Computed values

Crystal & System & Theory & Remark & Result \\
\hline
reaction Ru(dmbd)(CO)3* → Ru(CH3C(CH)C(CH2)CH3)(CO)3* + H* on Ru(0001) precovered with 3.8 NH per nm² & 1.59 nm² cell, dmbd: 2,3-dimethylbutadiene & harmonic transition-state theory on RPBE//rev-vdW-DF2 & a ligand is bound by another atom than usual; DFT didn't follow the whole path; may be too fast, as any rise to the separated fragments isn't counted & log10 of the forward rate constant in s⁻¹ (200 °C) 7.5; log10 of the forward rate constant in s⁻¹ (300 °C) 8.6; log10 of the forward rate constant in s⁻¹ (400 °C) 9.4 \\
MoO2Cl2 on the Si-terminated tetragonal MoSi2(112) surface at an initial Cl coverage of 4.8 atoms/nm² & A = 1.24 nm² & r²SCAN+rVV10//rev-vdW-DF2 & the same calculation in rev-vdW-DF2 missed its lab check on clean surfaces; the surface itself rearranges; the layer rearranges into a higher form than its reference, and a lower one may exist; an adsorbed state may be short-lived & change in adsorption energy from the clean surface (positive if weaker) 0.69 eV \\